## Sc₇O₆N₂ (space group Fm3̄m)
r2SCAN results
calculated density: 4.19 g cm⁻³
formation energy with respect to competing phases: 38 meV atom⁻¹
E_coh per atom: 6.81 eV atom⁻¹
DOS(E_F): 0.22 per eV per atom

## Y₄Mg₃Si₂ (space group P2/m), (0 0 1) face
r2SCAN results
specific surface energy: 0.90 J/m^2

## IrCu₂Zn (space group P2₁/m), nonmagnetic calculation
r2SCAN results
calculated density: 12.70 g cm⁻³
E_coh per atom: 4.15 eV atom⁻¹
DOS(E_F): 0.312 per eV per atom

## Co₂TeO₆ (space group P3̄1m)
r2SCAN+U results
modulus of rigidity: 160 GPa
Young's modulus: 397 GPa

## TiCu₅In₂ (space group P4/mmm)
r2SCAN results
magnetic moment per atom: 0.00 μB per atom

## Ti₃Ni₃Sb₄ (space group I4̄3d)
r2SCAN results
E_f: -0.43 eV atom⁻¹

## K₃Li₆BaMn₂O₈ (space group C2/c), neutral O vacancy defect (Vac_O)
r2SCAN+U results
total magnetic moment change ΔM upon vacancy formation: 0.00 μ_B

## Ba4Ag3Si20 (space group R3c)
r2SCAN results
incompressibility: 76 GPa